LDA gives the (110) facet of AgAl₃Cu in I4mm (11.9 Å film) a calculated Eg of 0.0 eV.